Simulation summary

Within GGA-PBEsol, SrMgGa2Al (space group I-4m2) is found to have a bulk modulus B_0 of 53 GPa. Al2SiS (space group I-42d) was studied in PET-MAD-S 1.6 (machine-learned potential), where its bulk modulus B_0 equals 71 GPa. Within r²SCAN, TiRuAl2 (space group P-6m2) is found to have a bulk modulus B_0 of 149 GPa. Within PET-OMAD-S (machine-learned potential), HfZr2Pt3Sn3 (space group Amm2) is found to have a bulk modulus B_0 of 150 GPa. NbNi8 (space group I4/mmm) was studied in MACE-MPA-0 (machine-learned potential), where its bulk modulus B_0 equals 210 GPa. ScZrSnC (space group P63mc) was studied in MACE-MPA-0 (machine-learned potential), where its bulk modulus B_0 equals 120 GPa. GaPS2TeSe (space group P1) was studied in PET-OMAD-S (machine-learned potential), where its bulk modulus B_0 equals 22 GPa. Ni3In2Bi (space group P6/mmm) was studied in HSE, where its bulk modulus B_0 equals 111 GPa.